| Compound | Symmetry | Case | Functional | Remark | Result |
|---|---|---|---|---|---|
| Ba3ZrSn2O9 | P-3m1 | neutral barium vacancy defect (VBa) (site 2 of 2), calculated in a cell of 45 atoms | r²SCAN | - | largest on-site spin moment 0.102 μB |
| In2AlAs3 | I-4m2 | (100) surface, 10.5 Å film | PET-OMAD-S (machine-learned potential) | - | specific surface energy 0.59 J/m² |
| GeBi2Sb2Se7 | P3m1 | titanium at the antimony position (TiSb) (site 2 of 2), on 1 of 6 sublattice sites | rVV10 | - | unit-cell edge length a 4.143 Å; lattice parameter c 22.47 Å; mean dopant-site bond length (CN = 6) 2.691 Å; ΔV_atom/V_atom -1.320 % |
| PbLi2Sn(110) surface | Fm-3m | 9.9 Å thick | r2SCAN+D3(BJ) | - | WF 3.48 eV |
| Cu2GeSe4(101) surface | I-42m | 9.5 Å thick | GGA-PBEsol | - | WF 5.39 eV |
| ordered TiGe0.5Si1.5 | C222_1 | aluminum at the germanium position (AlGe), on 1 of 4 sublattice sites | RPBE | doubtful: it includes the strain energy of another functional's geometry | energy of substitution -0.11 eV |
| CdGeBr6 | R3 | 2D form, 2 monolayers | SevenNet-0+D3(BJ) (machine-learned potential) | - | cleavage energy 0.16 J/m² |
| SnGe3O8 | P2 | - | PBE+D3 | - | ΔH_f -1.56 eV per atom |